Simulation summary

Calculations on an O atom (bonded to 1 In and 2 Ga; 3.07 Å from the defect) at an O vacancy (charge +2; the missing O was bonded to 2 In and 1 Ga; nearest metals In at 2.3 Å, In at 2.5 Å, Ga at 3.0 Å, In at 3.2 Å and Ga at 3.4 Å) in InGaZnO4 with an amorphous structure with r2SCAN (remark: such values missed their lab check; a learned potential made the glass) yield an oxygen-17 quadrupolar coupling C_Q of 5.68 MHz and a ηQ of 0.74.